PET-OMat-S+D3(BJ) (machine-learned potential) run on Ga2Te2BrI [Cm] finished: formation energy = -0.58 eV per atom
rVV10 run on As4Se4I3Br [Cm] finished: bulk modulus K = 22 GPa